- Ca$_{3}$Pd$_{2}$Ag$_{7}$ (R$\bar{3}$m), Co-for-Pd substitution, 25% Co doping: N12 DOS within ~0.4 eV of E$_{F}$ 0.559 states/eV per atom, spin polarization around the Fermi energy -23.57 %, total spin moment per cell 1.329 Bohr magnetons, largest local spin magnetic moment μ$_{spin}$ 1.456 Bohr magnetons
- Ta$_{4}$V$_{3}$ (P6/mmm), neutral Ta vacancy (15-fold site), periodic cell with 28 atoms: r²SCAN+SOC DOS within ~0.4 eV of E$_{F}$ 1.038 states/eV per atom
- Pt4S3Se3Te2 (Cm): HSE06+D3(BJ) DOS within ~0.4 eV of E$_{F}$ 0.172 states/eV per atom
- Ge$_{2}$Si$_{3}$C$_{3}$ (Pm): rev-vdW-DF2 DOS within ~0.4 eV of E$_{F}$ 0.171 states/eV per atom